Simulation summary

* Ca2(CO3)I2 (P321): DFT (r2SCAN) formation energy from the elements -2.18 eV atom⁻¹
* M-type LuTaO4 (C2/c): r²SCAN+rVV10 formation energy from the elements -3.58 eV atom⁻¹
* Ca2InS2I3 (C2/m): DFT (r2SCAN) formation energy from the elements -1.54 eV atom⁻¹
* CaCuI3 (C2/m): r²SCAN+rVV10 formation energy from the elements -1.12 eV atom⁻¹
* Be2(BO3)(ClO2) (C2): r²SCAN+rVV10 formation energy from the elements -2.03 eV atom⁻¹
* (ClO2)BF4 (Cc): r²SCAN+D4 formation energy from the elements -1.69 eV atom⁻¹
* ZrSnS4 (P2/m): r²SCAN+rVV10 formation energy from the elements -1.09 eV atom⁻¹
* niobium indium carbide MAX phase: r²SCAN+rVV10 formation energy from the elements -0.54 eV atom⁻¹
* PdAlSi (F-43m): DFT (PBE) formation energy from the elements -0.48 eV atom⁻¹
* Nb4NiP (P4/nbm): DFT (r2SCAN) formation energy from the elements -0.60 eV atom⁻¹
* Cs2KScI6 (Fm-3m): r²SCAN+rVV10 formation energy from the elements -1.62 eV atom⁻¹
* HfNbHS4 (P63/mmc): r²SCAN+D4 formation energy from the elements -1.30 eV atom⁻¹